- Ce2SeF4 in R-3m: PBEsol cell volume per atom 15.7 Å3/atom